Computed values

Mg2Hg3S4Se in I-4m2 was studied in DFT-r2SCAN, where its average volume per atom equals 25.4 Å³ per atom.